When Cu3Au [#221] (at the lattice parameters of AuAg3) is calculated with DFT-PBEsol, the bulk modulus B_0 is 25 GPa. When unstrained Cu3Au (phase not stated) is measured, the bulk modulus is 151.8 GPa (300 K, cubic, from single-crystal elastic constants).